First-principles data

Task: estimate the r2SCAN + SOC result for Au2HgSe2 (space group C2/m).
Answer: spin splitting of the valence band 0.00 meV, VB spin-splitting coefficient α 0.00 eV Å, CB spin splitting 0.00 meV and spin-splitting coefficient αCB 0.00 eV Å

Q: What does r2SCAN + SOC give for PaLi3Br8 (space group R-3m)?
A: The spin splitting of the valence band is 0.00 meV, the VB spin-splitting coefficient α is 0.00 eV Å, the CB spin splitting is 0.00 meV and the spin-splitting coefficient αCB is 0.00 eV Å.

Task: estimate the r2SCAN + SOC result for AgTl2NaF6 (space group R3).
Answer: spin splitting of the valence band 86 meV, CB spin splitting 0.00 meV and spin-splitting coefficient αCB 0.06 eV Å

Task: estimate the r2SCAN + SOC result for HfSe4Br2Cl4 (space group P-1).
Answer: spin splitting of the valence band 0.00 meV, VB spin-splitting coefficient α 0.00 eV Å, CB spin splitting 0.00 meV and spin-splitting coefficient αCB 0.00 eV Å

Q: What does r2SCAN + SOC give for Na2InGaBr4 (space group P2/m)?
A: The spin splitting of the valence band is 0.00 meV, the VB spin-splitting coefficient α is 0.00 eV Å, the CB spin splitting is 0.00 meV and the spin-splitting coefficient αCB is 0.00 eV Å.

Q: What does r2SCAN + SOC give for Rb5H4At (space group C2/m)?
A: The spin splitting of the valence band is 0.00 meV, the VB spin-splitting coefficient α is 0.00 eV Å, the CB spin splitting is 0.00 meV and the spin-splitting coefficient αCB is 0.00 eV Å.

Q: What does r2SCAN + SOC give for PbFr2I2Cl2 (space group I4/mmm)?
A: The spin splitting of the valence band is 0.00 meV, the VB spin-splitting coefficient α is 0.00 eV Å, the CB spin splitting is 0.00 meV and the spin-splitting coefficient αCB is 0.00 eV Å.

Q: What does r2SCAN + SOC give for orthorhombic CsPbBr3 (space group Pnma)?
A: The spin splitting of the valence band is 0.00 meV, the VB spin-splitting coefficient α is 0.00 eV Å, the CB spin splitting is 0.00 meV and the spin-splitting coefficient αCB is 0.00 eV Å.